MgTa2Co2 [P4/mbm] by DFT (r2SCAN) → electronic density of states N(E_F) with SO coupling 0.36 per eV per atom, spin-orbit-corrected cohesive energy E_coh 5.23 eV/atom